Calculated properties

With DFT-r2SCAN, we obtain for TaNi2P (tantalum nickel phosphide) (space group Pnma) a mean atoms-in-molecules (AIM) charge on Ta of 1.46 e, a mean atoms-in-molecules (AIM) charge on Ni of -0.21 e and a mean atoms-in-molecules (AIM) charge on P of -1.04 e.